First-principles data

wurtzite GaN with Zn on 25% of the cation sites and Sn on 25% of the cation sites, stress-free, one quasi-random Ga24Zn12Sn12N48 cell by r2SCAN+rVV10 (remark: the gap is narrow, which makes responses unsure) -> mean Born effective charge of N (perpendicular to c) -2.67 e, mean Born effective charge of N (along c) -2.83 e